Simulation summary

Formula; Space group; Case; Theory; Remark; Lattice thermal conductivity along b at 300 K by the Boltzmann equation in r2SCAN+U, with one element's mass changed [W/(m K)]; Lattice thermal conductivity along c at 300 K by the Boltzmann equation in r2SCAN+U, with one element's mass changed [W/(m K)]
Fe₂Al₂Sb₂O₉; Pbam; temperature: 300, mass of: Sb, mass: 209.0; Boltzmann equation in r2SCAN+U, with Sb's mass set to 209; without scattering by spins; 8.69; 11.22